[GGA-PBE] ordered Ge0.75Si0.25 [P63mc], (10-10) slab, hydrogen-terminated film, 13.9 Å thick: z_max − z_min of the non-H nuclei in the slab = 12.72 Å, minimum interatomic distance excluding H atoms = 2.422 Å
[r²SCAN+rVV10] ordered GeSe0.5Te0.5 [P21/m]: direction-averaged hole mass m_h (harmonic mean) = 0.472 m₀
[GFN1-xTB (tight binding)] TiMoS4 [P-6m2], neutral Mo-on-Ti antisite, 24-atom supercell (remark: doubtful: it relaxed to a cell whose proportions differ from the given one's by over 8%): density of electronic states g(E) within roughly 0.4 eV on either side of the Fermi level = 0.479 states/eV per atom
[LDA] Sr2HfRuO6 [I4/m]: density of electronic states g(E) within roughly 0.4 eV on either side of the Fermi level = 0.342 states/eV per atom, near-E_F spin polarization = -44.97 %, largest single-site spin moment (m_max) = 1.032 μ_B